* potassium(110) coating on lanthanum scandate (100): r2SCAN+rVV10 with HSE06 band edges n-SBH 1.42 eV
* VRh3 on Cd2SeTe(001): r2SCAN with HSE06 band edges (remark: this method failed its lab check) n-SBH 0.25 eV, p-SBH 0.84 eV
* amorphous Ga2Mg2O5 on GaN: r2SCAN with hybrid band edges (remark: a learned potential made the glass; this method failed a lab check: barrier for electrons) ΔEc (insulator relative to the semiconductor) 0.453 eV
* film of orthorhombic Ti9Se2(010) on B1 magnesium oxide (100): r2SCAN+rVV10 with HSE06 band edges (remark: this method failed a lab check: a barrier's change between two metals on one substrate) n-SBH 2.60 eV, p-SBH 4.09 eV
* O-terminated diamond(111) contacted by Ru2Si: r2SCAN with HSE06 band edges (remark: this method failed its lab check) n-SBH 3.08 eV, p-SBH 2.22 eV
* titanium nitride (001) coating on anatase-structured titanium dioxide (001): r2SCAN+rVV10 with HSE06 band edges n-SBH 0.01 eV
* a-Sc2O3 on a monolayer molybdenum ditelluride substrate: r2SCAN with hybrid band edges (remark: a learned potential made the glass; this method failed its lab check) ΔEc (insulator relative to the semiconductor) 2.34 eV, ΔEv (hole barrier) 2.064 eV
* gallium nitride (000-1) contacted by tungsten diphosphide: r2SCAN with HSE06 band edges (remark: this method failed its lab check) n-SBH 0.69 eV, p-SBH 2.47 eV
* Y impurity at the Ni site of the NiSi(100)/Si(111) heterointerface, 1.3·10¹⁴ at./cm²: r²SCAN (remark: another sort of site lies lower; a lone dopant may differ; an idealized interface; this method failed its lab check) n-type Schottky barrier height 0.25 eV, p-type Schottky barrier height 0.52 eV
* film of cubic MgAu(100) on polar orthorhombic zirconia(100): r2SCAN+rVV10 with HSE06 band edges (remark: this method failed a lab check: a barrier's change between two metals on one substrate) n-SBH 0.69 eV, p-SBH 4.81 eV
* film of C49 zirconium disilicide (021) on rhombohedral RbTbSe2(10-14): r2SCAN+rVV10 with HSE06 band edges (remark: this method failed a lab check: a barrier's change between two metals on one substrate; 4f levels left out) n-SBH 1.40 eV, p-SBH 1.14 eV
* film of tetragonal tin(101) on trigonal AgScSe2(10-10): r2SCAN+rVV10 with HSE06 band edges (remark: this method failed a lab check: a barrier's change between two metals on one substrate) n-SBH 0.70 eV, p-SBH 0.65 eV